Computed values

When O at the Σ9 (114)[1-10] symmetric tilt grain boundary in fcc Rh (0.82 solute atoms per nm²) is calculated with RPBE (remark: the same calculation in r2SCAN missed its lab check), the segregation energy from its most stable site in bulk Rh (negative if bound) (most stable site) is -1.13 eV.